First-principles data

r²SCAN run on monoclinic zirconia, point defect F(i), charge -1 finished: net Bader charge of one zirconium atom located 2.2 Å from the centre of the defect = 2.68 e, net Bader charge of one oxygen atom located 2.3 Å from the centre of the defect = -1.27 e, net Bader charge of one zirconium atom located 2.3 Å from the centre of the defect = 2.67 e, partial charge q from Bader analysis of one O atom 2.4 Å away from the defect center, the lower in signed value of 2 types there = -1.34 e, q_Bader(O) at 2.4 Å from the defect centre (mean of 2 atoms, higher-valued of 2 distinct sets there) = -1.28 e, net Bader charge of one zirconium atom located 2.4 Å from the centre of the defect = 2.67 e